## Hf3Nb5C2N6 (Amm2)
r2SCAN results
remark: doubtful: the cell and its end members may not have kept one structure
energy of mixing from Hf3Nb5N8 and Hf3Nb5C8 in the Amm2 structure: -22.13 meV/atom